Simulation summary

Crystal  Symmetry  Case  Method  Remark  Isotropic hyperfine coupling constant of ¹⁷⁷Hf [MHz]  b(¹⁷⁷Hf) in A∥ = a + 2b [MHz]
m-hafnium dioxide  -  Si-for-Hf substitution, charge +1, spin 1/2, about C1 symmetry, nucleus: Hf with 7 O at 2.03 to 2.27 Å, 2.15 Å from the atom with the most spin  DD-PBE0 on HSE06 geometries  the isotropic part lacks core polarization  -7.87  0.70
ordered Hf0.5Zr0.5O2  Pc  Ga-for-Hf substitution, polar orthorhombic phase, Hf and Zr in alternate (001) planes, charge 0, spin 1/2, about C1 symmetry, nucleus: Hf with 7 O at 2.03 to 2.28 Å, 4.7 Å from the atom with the most spin  HSE06  a lower, rearranged state exists; the isotropic part lacks core polarization  2.52  0.84